Calculations on the F_O defect in a-In-Ga-Zn-O with a cation ratio of In:Ga:Zn = 2:3:1 (O position with first-shell Ga at 1.87, 1.93 Å and In at 2.18 Å in the undefected host, EF at the CB minimum, (1/2)F₂ and (1/2)O₂ as energy references) with HSE06 (relaxed in HSE06) (remark: a learned potential made the glass; not checked against measurements; one site in one model) yield a formation energy in charge state -1 of 1.55 eV.